{"formula": "C₆H₂PO₂F₅", "sg": "P2₁", "case": "missing H atom, site 2a at 0.47 0.0 0.89", "xc": "HSE06", "transition level above valence band (+1/0) [eV]": 1.77, "transition level below conduction band (+1/0) [eV]": 3.27, "transition level above valence band (0/-1) [eV]": 2.70, "transition level below conduction band (0/-1) [eV]": 2.34}